Computed values

| Compound | System | Theory | Remark | Result |
|---|---|---|---|---|
| WF6 adsorbed on hydroxylated m-ZrO2(001), 7.5 bridging OH nm⁻² | non-dissociative adsorption, θ = 0.93 nm⁻² | rev-vdW-DF2//r2SCAN+rVV10 | not checked against measurements; at best metastable, as a reacted form is lower in r2SCAN+rVV10 | adsorption energy, negative when adsorption is favourable -1.09 eV |
| CoCp(CO)2 adsorbed on Si-terminated CoSi2(111) precovered with 6.1 Co per nm² | periodic surface cell of 1.49 square nanometres | rev-vdW-DF2 | this method missed its lab check on clean surfaces; an adsorbed state may be short-lived; it may split as it lands | surface binding energy of the adsorbate, Eb (negative if bound) -3.13 eV; adsorption energy difference from the bare surface (positive if weaker) -1.81 eV |
| N2H4 adsorbed on Ir(111) precovered with 1.9 hfac per nm² | 1.61 nm² cell, hfac: hexafluoroacetylacetonate | r2SCAN+rVV10//rev-vdW-DF2 | the same calculation in rev-vdW-DF2 missed its lab check on clean surfaces | surface binding energy of the adsorbate, Eb (negative if bound) -2.79 eV |
| Si2Cl6 on F-functionalized α-cristobalite SiO2(101) (4.9 F per nm²) | non-dissociative adsorption, θ = 0.61 nm⁻² | RPBE-D3//r2SCAN+rVV10 | not checked against measurements | adsorption energy, negative when adsorption is favourable -0.40 eV |
| HCOOH adsorbed on bare TiN(111), ending in Ti | coverage 1.08 per nm², intact | vdW-DF2 | the same calculation in r2SCAN+rVV10 missed its lab check; the program warned about an electronic state; may include a change of the slab's magnetic state; at best metastable, as a reacted form is lower in r2SCAN+rVV10 | adsorption energy, negative when adsorption is favourable -2.77 eV |
| PtCl2(CO)2 adsorbed on Si-terminated PtSi(011) (axes b < a < c) precovered with 2.5 H per nm² | 1.58 nm² cell | RPBE//rev-vdW-DF2 | the same calculation in rev-vdW-DF2 missed its lab check on clean surfaces; a pose with a barely broken bond is lower; an adsorbed state may be short-lived; it may split as it lands | surface binding energy of the adsorbate, Eb (negative if bound) -0.25 eV |
| AlCpCl2 adsorbed on Al-terminated Ni2Al3(10-11) | - | optB88-vdW//rev-vdW-DF2 | the same calculation in rev-vdW-DF2 missed its lab check | surface binding energy of the adsorbate, Eb (negative if bound) -2.59 eV; formation energy w.r.t. Al(s) + CH4(g) + HCl(g) + H2(g) 0.83 eV |
| O3 adsorbate on fluorinated hexagonal La2O3(0001), σ(F) = 15.0 nm⁻² | non-dissociative adsorption, θ = 0.83 nm⁻² | rev-vdW-DF2//r2SCAN+rVV10 | not checked against measurements; one of several forms of this termination; the surface is metastable, as it has a lower form; a bond of the surface opens | adsorption energy, negative when adsorption is favourable -0.34 eV |
| Pt(MeCp)Me3 adsorbed on amorphous HfO2 with 6.7 F per nm² | coverage 0.84 per nm², intact | RPBE-D3//r2SCAN+rVV10 | not checked against measurements; one small patch, and a learned potential made the glass; the surface is metastable, as it has a lower form | adsorption energy, negative when adsorption is favourable -1.04 eV |
| ClF3 adsorbed at the hydroxylated (111) facet of bixbyite-structured In2O3 bearing 3.4 bridging OH groups per nm² | non-dissociative adsorption, θ = 0.56 nm⁻² | HSE06-D3//r2SCAN+rVV10 | not checked against measurements; partly dissociated, with a bond stretched by over 18%; at best metastable, as a reacted form is lower in r2SCAN+rVV10 | adsorption energy, negative when adsorption is favourable -1.62 eV |
| Cl on TaSi2(10-12), Si-terminated and precovered with 11.8 Si adatoms/nm² | periodic surface cell of 1.53 square nanometres | RPBE//rev-vdW-DF2 | the same calculation in rev-vdW-DF2 missed its lab check on clean surfaces | surface binding energy of the adsorbate, Eb (negative if bound) -3.40 eV; adsorption energy difference from the bare surface (positive if weaker) -0.29 eV |
| octafluorocyclobutane adsorbed on amorphous Al2O3 with 7.2 F per nm² | non-dissociative adsorption, θ = 0.90 nm⁻² | rev-vdW-DF2//r2SCAN+rVV10 | not checked against measurements; one small patch, and a learned potential made the glass; the surface is metastable, as it has a lower form | adsorption energy, negative when adsorption is favourable -0.40 eV |
| CHCCHCCO/Rh(100) adsorption system | - | r2SCAN+rVV10//rev-vdW-DF2 | the same calculation in rev-vdW-DF2 missed its lab check | surface binding energy of the adsorbate, Eb (negative if bound) -6.51 eV; formation energy relative to CH4(g), H2O(g) and H2(g) 5.75 eV |
| SiHCl3 on Si-terminated Mo3Si(110) with 16.3 O atoms per nm² preadsorbed | periodic surface cell of 1.35 square nanometres | rev-vdW-DF2 | this method missed its lab check on clean surfaces; the surface itself rearranges; the layer rearranges into a lower form than its reference; the search may have missed a lower arrangement of the layer; may include a further rebuilding of the surface | surface binding energy of the adsorbate, Eb (negative if bound) -0.40 eV |
| MgCp2 adsorbed on chlorinated rutile TiO2(110), with 2.6 terminal Cl and 2.6 bridging Cl per nm² | non-dissociative adsorption, θ = 0.87 nm⁻² | HSE06-D3//r2SCAN+rVV10 | not checked against measurements; depends on the slab's thickness | adsorption energy, negative when adsorption is favourable -1.15 eV |
| atomic I adsorbed on Al-terminated θ-CuAl2(001) precovered with 6.8 CH3 per nm² | 1.46 nm² cell | rev-vdW-DF2 | this method missed its lab check on clean surfaces; the surface itself rearranges; the layer rearranges into a higher form than its reference, and a lower one may exist | surface binding energy of the adsorbate, Eb (negative if bound) -2.42 eV; adsorption energy difference from the bare surface (positive if weaker) 0.43 eV |
| Al(CH3)3 adsorbed on Al/Co-terminated CoAl(110) precovered with 3.3 CH2CHCH2 per nm² | 0.91 nm² cell | r2SCAN+rVV10//rev-vdW-DF2 | the same calculation in rev-vdW-DF2 missed its lab check on clean surfaces; the slab's lower magnetic state isn't used | surface binding energy of the adsorbate, Eb (negative if bound) -1.25 eV |
| atomic Cl adsorbed on Co/Si-terminated CoSi(100) precovered with 5.1 I per nm² | 1.17 nm² cell | r2SCAN+rVV10//rev-vdW-DF2 | the same calculation in rev-vdW-DF2 missed its lab check on clean surfaces; the layer rearranges into a higher form than its reference, and a lower one may exist; the search may have missed a lower arrangement of the layer; the slab's lower magnetic state isn't used | surface binding energy of the adsorbate, Eb (negative if bound) -2.35 eV; adsorption energy difference from the bare surface (positive if weaker) 1.20 eV |
| NiCl2/NiAl(110) adsorption system (Al/Ni-terminated, 7.5 CH3/nm² preadsorbed) | periodic surface cell of 0.94 square nanometres | RPBE//rev-vdW-DF2 | the same calculation in rev-vdW-DF2 missed its lab check on clean surfaces; the layer rearranges into a higher form than its reference, and a lower one may exist; the layer has a lower arrangement that the search missed | surface binding energy of the adsorbate, Eb (negative if bound) -0.58 eV; adsorption energy difference from the bare surface (positive if weaker) 1.42 eV |
| acetic acid adsorbed on bare tetragonal SrTiO3(001), SrO-ended | non-dissociative adsorption, θ = 0.83 nm⁻² | ωB97M-V//r2SCAN+rVV10 | the real surface's reconstruction is left out; at best metastable, as a reacted form is lower in r2SCAN+rVV10 | adsorption energy, negative when adsorption is favourable -1.93 eV |
| W(NtBu)2(NMe2)2 adsorbed on bare Si0.5Ge0.5(100), with buckled dimers (p(2×2)) | non-dissociative adsorption, θ = 0.41 nm⁻² | RPBE-D3//r2SCAN+rVV10 | the same calculation in r2SCAN+rVV10 missed its lab check; partly dissociated, with a bond stretched by over 18%; one random arrangement of the alloy | adsorption energy, negative when adsorption is favourable -2.40 eV |
| SiH2Cl2 adsorbed on Si-terminated C54-TiSi2(111) precovered with 10.3 CH3 per nm² | 1.36 nm² cell | RPBE//rev-vdW-DF2 | the same calculation in rev-vdW-DF2 missed its lab check on clean surfaces; the surface itself rearranges; the layer rearranges into a lower form than its reference; an adsorbed state may be short-lived; the layer has a lower arrangement that the search missed; may include a further rebuilding of the surface | surface binding energy of the adsorbate, Eb (negative if bound) 0.16 eV |
| Ti(N(CH3)2)2Cl2 adsorbed on Al-terminated Al3Ti(110) precovered with 8.6 C per nm² | periodic surface cell of 1.4 square nanometres | RPBE//rev-vdW-DF2 | the same calculation in rev-vdW-DF2 missed its lab check on clean surfaces; the surface itself rearranges; the layer rearranges into a lower form than its reference; it may split as it lands; the layer has a lower arrangement that the search missed; may include a further rebuilding of the surface | surface binding energy of the adsorbate, Eb (negative if bound) -1.53 eV; adsorption energy difference from the bare surface (positive if weaker) -1.36 eV |
| SiH3(NiPr2) on hydroxylated β-Ga2O3(010) with 5.8 nm⁻² terminal and 5.8 nm⁻² bridging OH | non-dissociative adsorption, θ = 0.73 nm⁻² | RPBE-D3//r2SCAN+rVV10 | not checked against measurements | adsorption energy, negative when adsorption is favourable -0.78 eV |